Computed values

crystal, case, method, remark, nearest nonbonded approach of adsorbate H to surface Hf [Å]
benzene adsorbed on amorphous HfO2 with 6.7 OH per nm², "coverage 0.84 per nm², intact", r2SCAN+rVV10, "one small patch, and a learned potential made the glass", 3.08